{"formula": "ruthenium thermal ALD on the Ru(0001) surface by alternating RuH2(PF3)4 and HCOOH pulses", "case": "doses: 10 Pa for 2 s then 100 Pa for 10 s, with 5 s purges", "xc": "a mean-field microkinetic model on rev-vdW-DF2 (worse than guessing on published processes)", "remark": "this model missed its lab check; unlimited, CVD-like growth from an endless supply of gas; not yet steady", "net GPC (Ru, 100 °C) [atoms/nm²]": 0.17}